Computed values

According to r2SCAN+rVV10, the reaction SnH4(g) → SnH3* + H* (dissociative adsorption) at the two atoms of one dimer (bare Ge and bare Ge) on Ge(001)-(2×1) with all other surface sites capped by H (2.56 nm² cell) has a Sn-Ge distance at the transition state (a bond that the reaction forms) of 3.16 Å, a H-Ge distance at the transition state (a bond that the reaction forms) of 1.68 Å, a Sn-H distance at the transition state (a bond that the reaction breaks) of 1.96 Å and a lower bound on the transition state's imaginary frequency of 85 cm-1.